DFT results

Compound; Symmetry; Case; Functional; Ionization potential (IP) [eV]
ZrS₂I₂; -; freestanding sheet; LDA; 6.27
Cd₂MgTe₃(010); Cc; 6.9 Å film; HSE; 5.85